Pb3O2(SO3) (No. 36)
functional: r²SCAN+rVV10
theoretical electronic band gap: 3.09 eV

La2CuN2 (No. 139)
functional: r²SCAN
unscreened Drude plasma energy: 3.93 eV
minimum Drude plasma frequency over polarization directions: 3.55 eV
lowest plasmon excitation energy: 1.49 eV
width of the transparent region above the plasmon frequency: 0.00 eV
solar absorptivity of the opaque material: 62 %
visible transmittance T_vis at a film thickness of 10 nm: 60 %